First-principles data

- Sc2VAsO8 (space group Amm2), +0.75% biaxial strain in the (001) plane: HSE06 hybrid DFT cell volume per atom 13.2 Å3/atom
- C4CoLiO4 (space group I-4m2): DD-PBE0 calculated minimum direct band gap 5.995 eV
- NaNbTe2 (space group P-6m2): HSE06 hybrid DFT theoretical density 6.114 g/cm^3, average nearest-neighbor distance 2.897 Å, lattice parameter a 3.766 Å, lattice parameter c 8.205 Å, average distance from the Te site to its 3 nearest neighbors 2.796 Å
- C2SiTi3 (space group P6_3/mmc), pressurized to 3 GPa: r2SCAN meta-GGA volume change -1.489 %